First-principles data

Within r2SCAN ΔSCF, a nearest-neighbor V(O)–H(i) pair in alpha-quartz SiO2 in P3_221 (charge +1, atom: Si with 4 O at 1.58 to 1.82 Å, part of the defect) (remark: such values missed their lab check; the frozen core may make Si's shifts 10 to 20% too large) is found to have a core-level Si 2p binding-energy shift (relative to the perfect crystal) of 1.76 eV, an initial-state part of the Si 2p shift (relative to the perfect crystal) of 1.85 eV and a final-state (screening) part of the Si 2p shift (relative to the perfect crystal) of -0.09 eV.